DFT results

According to r²SCAN ΔSCF, an In atom (neighbours O at 2.08, 2.09, 2.21 and 2.31 Å; H at 1.80 Å; nearest metal Zn at 3.15 Å; 1.8 Å from the defect) at an O vacancy holding one H (charge +1; as H on metal; the missing O was bonded to 2 In and 2 Zn; nearest metals In at 2.2 Å, Zn at 2.3 Å, Zn at 3.2 Å, In at 3.3 Å and Ga at 3.5 Å) in amorphous InGaZnO4 of low density (5.24 g/cm³) (remark: not checked against measurements; a learned potential made the glass; includes a lasting rearrangement of the glass; without the cell's charged background, about 0.2 eV higher per unit of positive charge) has an indium 3d core-level binding energy minus its mean value in the film without defects of 0.03 eV.
According to LAK ΔSCF on r²SCAN geometries, an In atom (neighbours O at 2.03, 2.06, 2.08 and 2.08 Å; nearest metal Zn at 3.03 Å) in non-crystalline In–Ga–Zn oxide with [In]:[Ga]:[Zn] = 2:1:2 (quenched sample no. 4, free of defects) (remark: not checked against measurements; a learned potential made the glass) has an indium 3d core-level binding energy minus its mean value in the film without defects of 0.15 eV.
At the r²SCAN ΔSCF level, an In atom (with a share of the trapped electrons; neighbours O at 2.17, 2.20, 2.38 and 2.52 Å; nearest metal Zn at 2.80 Å; 1.74 Å from the defect) at an O vacancy (charge 0; the missing O was bonded to 1 In, 1 Ga and 2 Zn; nearest metals Zn at 1.7 Å, In at 1.7 Å, Ga at 2.0 Å, Zn at 2.4 Å and Zn at 3.5 Å) in non-crystalline In–Ga–Zn oxide with [In]:[Ga]:[Zn] = 2:1:3 (remark: not checked against measurements; a learned potential made the glass; it may ionize in a larger cell; includes a lasting rearrangement of the glass) shows an indium 3d core-level binding energy minus its mean value in the film without defects of -0.47 eV.
At the HSE06 ΔSCF on r²SCAN geometries level, a vacancy of In in zinc-blende InP in F-43m (charge -3, atom: In with 4 P at 2.52 to 2.60 Å, 4.0 Å from the defect) (remark: such values missed their lab check, which had only other elements; one k-point can split like atoms by about 0.3 eV) shows a binding-energy shift of the In 3d photoemission peak from its position in the defect-free material of -0.88 eV.
At the r²SCAN ΔSCF level, an In atom (with a share of the trapped electrons; neighbours O at 2.14, 2.18 and 2.28 Å; nearest metal Zn at 2.88 Å; 1.65 Å from the defect) at an O vacancy (charge 0; the missing O was bonded to 1 In and 3 Zn; nearest metals In at 1.7 Å, Zn at 2.0 Å, Zn at 2.3 Å, Zn at 2.5 Å and Zn at 3.4 Å) in non-crystalline In–Ga–Zn oxide with [In]:[Ga]:[Zn] = 3:1:2 (remark: not checked against measurements; a learned potential made the glass; it may ionize in a larger cell) shows an indium 3d core-level binding energy minus its mean value in the film without defects of -0.55 eV.
At the HSE06 ΔSCF level, an In atom (bonded to 5 O at 2.05 to 2.17 Å; 2.2 Å from the defect's centre; 1.1 Å into the amorphous In3GaZn2O8 from the interface) at an O vacancy (charge +2; 0.1 Å into the amorphous In3GaZn2O8 from the interface) in a stack of amorphous Al2O3 on amorphous In3GaZn2O8 (remark: atoms' shifts narrowly missed their lab check; one small model of the interface; includes a wider rearrangement of the stack; atoms move off their sites) shows an In 3d XPS peak shift toward higher binding energy from the average position inside the amorphous In3GaZn2O8 before the defect is introduced of 0.37 eV.
At the HSE06 ΔSCF on r²SCAN geometries level, Au substituting for In (Au_In) in bixbyite diindium trioxide in Ia-3, no. 206 (charge +2, on the In site with 6 O at 2.18 Å, atom: In with 6 O at 2.11 to 2.29 Å, 3.4 Å from the defect) (remark: such values missed their lab check, which had only other elements) shows a ΔEB(In 3d) relative to the same site in the perfect lattice of 0.77 eV and an In 3d core-level binding energy shift relative to the average over In sites in the perfect crystal of 0.79 eV.
According to HSE06 ΔSCF on r²SCAN geometries, an In–Cu defect pair (In_Zn–Cu_Zn) in zincite (zinc monoxide) (charge 0, atom: In with 4 O at 2.03 to 2.12 Å, part of the defect) (remark: such values missed their lab check, which had only other elements) has an In 3d core-level shift with respect to In_Zn in the +1 charge state of -0.66 eV.
At the LAK ΔSCF on r²SCAN geometries level, an In atom (neighbours O at 2.11, 2.11, 2.20, 2.21, 2.27 and 2.38 Å; nearest metal In at 3.30 Å; 2.59 Å from the defect) at interstitial H (charge +1; as a hydroxyl; nearest metals In at 2.3 Å, In at 2.6 Å, Zn at 2.6 Å, In at 2.6 Å and In at 2.8 Å) in non-crystalline In–Ga–Zn oxide with [In]:[Ga]:[Zn] = 4:1:1 (remark: not checked against measurements; a learned potential made the glass; without the cell's charged background, about 0.2 eV higher per unit of positive charge) shows an indium 3d core-level binding energy minus its mean value in the film without defects of -0.20 eV.
At the HSE06 ΔSCF on r²SCAN geometries level, an In atom (with a share of the trapped electrons; neighbours O at 2.13, 2.14, 2.16, 2.31 and 2.61 Å; nearest metal In at 2.96 Å; 3.09 Å from the defect) at interstitial H (charge -1; as a hydroxyl; nearest metals In at 2.4 Å, In at 2.5 Å, Ga at 2.8 Å, In at 2.9 Å and In at 3.0 Å) in a-InGaO (In:Ga = 1:1) (remark: not checked against measurements; a learned potential made the glass; it may ionize in a larger cell; metals trap two of the electrons, and in HSE06 such forms are almost never as stable as charge +1; includes a lasting rearrangement of the glass; without the cell's charged background, about 0.2 eV higher per unit of positive charge) shows an indium 3d core-level binding energy minus its mean value in the film without defects of -0.72 eV.
According to r²SCAN ΔSCF, an In atom (with a share of the trapped electrons; neighbours O at 2.04, 2.15, 2.29 and 2.29 Å; nearest metal Zn at 2.96 Å; 1.92 Å from the defect) at an O vacancy (charge 0; the missing O was bonded to 4 In; nearest metals In at 1.9 Å, In at 2.1 Å, In at 2.2 Å, In at 2.4 Å and Zn at 3.5 Å) in a-InZnO (In:Zn = 1:1) (remark: not checked against measurements; a learned potential made the glass; it may ionize in a larger cell) has an indium 3d core-level binding energy minus its mean value in the film without defects of -0.63 eV.
According to r²SCAN ΔSCF, an In atom (neighbours O at 2.07, 2.08, 2.11, 2.12 and 2.25 Å; nearest metal Zn at 3.04 Å) in non-crystalline In–Ga–Zn oxide with [In]:[Ga]:[Zn] = 4:2:3 (quenched sample no. 4, free of defects) (remark: not checked against measurements; a learned potential made the glass) has an indium 3d core-level binding energy minus its mean value in the film without defects of -0.02 eV.
At the LAK ΔSCF on r²SCAN geometries level, an In atom (neighbours O at 2.05, 2.11, 2.13, 2.14 and 2.28 Å; nearest metal Zn at 3.13 Å) in non-crystalline In–Ga–Zn oxide with [In]:[Ga]:[Zn] = 5:1:3 (quenched sample no. 3, free of defects) (remark: not checked against measurements; a learned potential made the glass) shows an indium 3d core-level binding energy minus its mean value in the film without defects of -0.15 eV.
According to HSE06 ΔSCF on r²SCAN geometries, an In atom (neighbours O at 2.04, 2.09, 2.09 and 2.12 Å; nearest metal Zn at 3.02 Å; 2.4 Å from the defect) at an O vacancy (charge +2; the missing O was bonded to 2 In and 2 Zn; nearest metals Zn at 2.0 Å, Zn at 2.4 Å, In at 2.4 Å, In at 2.7 Å and Zn at 3.0 Å) in amorphous In-Ga-Zn oxide (In:Ga:Zn = 5:1:6) (remark: not checked against measurements; a learned potential made the glass; without the cell's charged background, about 0.2 eV higher per unit of positive charge) has an indium 3d core-level binding energy minus its mean value in the film without defects of 0.58 eV.
According to r²SCAN ΔSCF, an In atom (neighbours O at 2.15, 2.17, 2.17, 2.19, 2.19 and 2.23 Å; nearest metal In at 3.19 Å; 2.63 Å from the defect) at interstitial H (charge +1; as a hydroxyl; nearest metals In at 2.6 Å, In at 2.6 Å, Ga at 2.8 Å, In at 2.8 Å and In at 3.2 Å) in a-InGaO (In:Ga = 3:1) (remark: not checked against measurements; a learned potential made the glass; includes a lasting rearrangement of the glass; without the cell's charged background, about 0.2 eV higher per unit of positive charge) has an indium 3d core-level binding energy minus its mean value in the film without defects of -0.12 eV.
According to HSE06 ΔSCF on r²SCAN geometries, an In atom (neighbours O at 2.08, 2.13, 2.15, 2.18 and 2.21 Å; H at 1.89 Å; nearest metal Zn at 3.13 Å; 1.89 Å from the defect) at an O vacancy holding one H (charge +1; as H on metal; the missing O was bonded to 4 In; nearest metals In at 2.2 Å, In at 2.3 Å, In at 2.5 Å, In at 2.7 Å and Zn at 2.9 Å) in a-InZnO (In:Zn = 5:1) (remark: not checked against measurements; a learned potential made the glass; without the cell's charged background, about 0.2 eV higher per unit of positive charge) has an indium 3d core-level binding energy minus its mean value in the film without defects of -0.25 eV.